Simulation summary

DFT (PBEsol) run on Ta7Pt6 (space group R-3m) finished: volume = 16.5 Å³/atom
PET-OMAD-S (machine-learned potential) run on MgCN2 (space group I-42d) finished: volume = 13.8 Å³/atom